HSE06 gives MgO₆SiTe (P4₂nm) a calculated bandgap of 3.8 eV.